Computed values

We ran r2SCAN on ZrTaNi2Si2 (#189) and found that its atomic volume is 14.1 A^3/atom.